Calculated properties

Crystal  Space group  Functional  Mass per unit volume [g/cc]  Cohesion energy [eV per atom]
Cr1 Li1 Mn1 O4  No. 74  r²SCAN  4.34  5.12